Computed values

* NaCd2AlO4 (No. 121): r²SCAN shifted to the HSE06 gap absorption threshold for vertical transitions at α = 1 μm⁻¹ 3.15 eV, calculated energy difference ΔE (absorption onset minus band gap) 0.35 eV, absorption threshold for vertical transitions at α = 10 μm⁻¹ 3.72 eV, direct absorption coefficient at 589 nm 0.00 per μm, ideal solar cell efficiency for a 0.5 μm thick absorber with direct absorption only 2.7 %
* Cs3La2CeSe6 (No. 12): r²SCAN+rVV10 shifted to the HSE06 gap absorption threshold for vertical transitions at α = 1 μm⁻¹ 3.25 eV, calculated energy difference ΔE (absorption onset minus band gap) 0.37 eV, absorption threshold for vertical transitions at α = 10 μm⁻¹ 4.98 eV, direct absorption coefficient at 589 nm 0.00 per μm, ideal solar cell efficiency for a 0.5 μm thick absorber with direct absorption only 1.0 %
* C3H2F3N3S (No. 14): r²SCAN+rVV10 shifted to the HSE06 gap absorption threshold for vertical transitions at α = 1 μm⁻¹ 4.28 eV, calculated energy difference ΔE (absorption onset minus band gap) 0.03 eV, absorption threshold for vertical transitions at α = 10 μm⁻¹ 4.28 eV, direct absorption coefficient at 589 nm 0.00 per μm, ideal solar cell efficiency for a 0.5 μm thick absorber with direct absorption only 0.0 %
* K2PuO2F4 (No. 12): r²SCAN shifted to the HSE06 gap absorption threshold for vertical transitions at α = 1 μm⁻¹ 4.02 eV, calculated energy difference ΔE (absorption onset minus band gap) 0.08 eV, absorption threshold for vertical transitions at α = 10 μm⁻¹ 6.19 eV, direct absorption coefficient at 589 nm 0.00 per μm, ideal solar cell efficiency for a 0.5 μm thick absorber with direct absorption only 0.0 %
* K3Sr2RuO6 (No. 12): r²SCAN shifted to the HSE06 gap absorption threshold for vertical transitions at α = 1 μm⁻¹ 3.15 eV, calculated energy difference ΔE (absorption onset minus band gap) 0.09 eV, absorption threshold for vertical transitions at α = 10 μm⁻¹ 3.23 eV, direct absorption coefficient at 589 nm 0.00 per μm, ideal solar cell efficiency for a 0.5 μm thick absorber with direct absorption only 1.9 %
* TlHgMnCl5 (No. 15): r²SCAN+U+rVV10 shifted to the HSE06 gap absorption threshold for vertical transitions at α = 1 μm⁻¹ 3.28 eV, calculated energy difference ΔE (absorption onset minus band gap) 0.16 eV, absorption threshold for vertical transitions at α = 10 μm⁻¹ 3.84 eV, direct absorption coefficient at 589 nm 0.00 per μm, ideal solar cell efficiency for a 0.5 μm thick absorber with direct absorption only 2.1 %
* orthorhombic Cr2Mo3O12 (No. 60): r²SCAN+U shifted to the HSE06 gap absorption threshold for vertical transitions at α = 1 μm⁻¹ 4.21 eV, calculated energy difference ΔE (absorption onset minus band gap) 0.03 eV, absorption threshold for vertical transitions at α = 10 μm⁻¹ 4.46 eV, direct absorption coefficient at 589 nm 0.00 per μm, ideal solar cell efficiency for a 0.5 μm thick absorber with direct absorption only 0.0 %
* BiGaZrO5 (No. 15): r²SCAN shifted to the HSE06 gap absorption threshold for vertical transitions at α = 1 μm⁻¹ 3.73 eV, calculated energy difference ΔE (absorption onset minus band gap) 0.61 eV, absorption threshold for vertical transitions at α = 10 μm⁻¹ 4.13 eV, direct absorption coefficient at 589 nm 0.00 per μm, ideal solar cell efficiency for a 0.5 μm thick absorber with direct absorption only 0.9 %
* Ba4Mn2PtO10 (Cmce): r²SCAN+U shifted to the HSE06 gap absorption threshold for vertical transitions at α = 1 μm⁻¹ 3.34 eV, calculated energy difference ΔE (absorption onset minus band gap) 0.09 eV, absorption threshold for vertical transitions at α = 10 μm⁻¹ 3.43 eV, direct absorption coefficient at 589 nm 0.00 per μm, ideal solar cell efficiency for a 0.5 μm thick absorber with direct absorption only 2.1 %
* Cs2PbMnBr6 (P-3m1): r²SCAN+U+rVV10 shifted to the HSE06 gap absorption threshold for vertical transitions at α = 1 μm⁻¹ 4.63 eV, calculated energy difference ΔE (absorption onset minus band gap) 0.37 eV, absorption threshold for vertical transitions at α = 10 μm⁻¹ 4.74 eV, direct absorption coefficient at 589 nm 0.00 per μm, ideal solar cell efficiency for a 0.5 μm thick absorber with direct absorption only 0.0 %
* AlSCl (No. 12): r²SCAN+rVV10 shifted to the HSE06 gap absorption threshold for vertical transitions at α = 1 μm⁻¹ 5.42 eV, calculated energy difference ΔE (absorption onset minus band gap) 0.53 eV, absorption threshold for vertical transitions at α = 10 μm⁻¹ 6.19 eV, direct absorption coefficient at 589 nm 0.00 per μm, ideal solar cell efficiency for a 0.5 μm thick absorber with direct absorption only 0.0 %
* Rb3GdF6 (No. 12): r²SCAN shifted to the HSE06 gap absorption threshold for vertical transitions at α = 1 μm⁻¹ 8.28 eV, calculated energy difference ΔE (absorption onset minus band gap) 0.44 eV, absorption threshold for vertical transitions at α = 10 μm⁻¹ 9.15 eV, direct absorption coefficient at 589 nm 0.00 per μm, ideal solar cell efficiency for a 0.5 μm thick absorber with direct absorption only 0.0 %
* SrSnO3 (No. 15): r²SCAN shifted to the HSE06 gap absorption threshold for vertical transitions at α = 1 μm⁻¹ 4.24 eV, calculated energy difference ΔE (absorption onset minus band gap) 0.23 eV, absorption threshold for vertical transitions at α = 10 μm⁻¹ 5.26 eV, direct absorption coefficient at 589 nm 0.00 per μm, ideal solar cell efficiency for a 0.5 μm thick absorber with direct absorption only 0.0 %
* TlCaSeCl (No. 160): r²SCAN+rVV10 shifted to the HSE06 gap absorption threshold for vertical transitions at α = 1 μm⁻¹ 3.66 eV, calculated energy difference ΔE (absorption onset minus band gap) 0.54 eV, absorption threshold for vertical transitions at α = 10 μm⁻¹ 3.88 eV, direct absorption coefficient at 589 nm 0.00 per μm, ideal solar cell efficiency for a 0.5 μm thick absorber with direct absorption only 0.8 %
* RbNiAsCl6 (No. 149): r²SCAN+U+rVV10 shifted to the HSE06 gap absorption threshold for vertical transitions at α = 1 μm⁻¹ 4.69 eV, calculated energy difference ΔE (absorption onset minus band gap) 0.91 eV, absorption threshold for vertical transitions at α = 10 μm⁻¹ 4.74 eV, direct absorption coefficient at 589 nm 0.00 per μm, ideal solar cell efficiency for a 0.5 μm thick absorber with direct absorption only 0.1 %
* C16H12N2OS (No. 2): r²SCAN+rVV10 shifted to the HSE06 gap absorption threshold for vertical transitions at α = 1 μm⁻¹ 3.64 eV, calculated energy difference ΔE (absorption onset minus band gap) 0.03 eV, absorption threshold for vertical transitions at α = 10 μm⁻¹ 3.71 eV, direct absorption coefficient at 589 nm 0.00 per μm, ideal solar cell efficiency for a 0.5 μm thick absorber with direct absorption only 0.7 %